Calculated properties

MgCdZnO3 (Cm) by PBEsol => VRH shear modulus G 30.66 GPa, Hill Young's modulus E$_H$ 84.69 GPa, Hill-averaged Poisson ratio 0.381